DFT results

## Cu2InAlSe4 in I-42m
evGW@r2SCAN results
computed direct gap Eg,dir: 0.851 eV

## wurtzite CdSe in P63mc, -0.75% uniaxial strain along [11-20]
bond-order (force field) results
energy relative to the unstrained structure: 0.295 meV atom⁻¹
axial stress under uniaxial loading (tensile positive): -0.476 GPa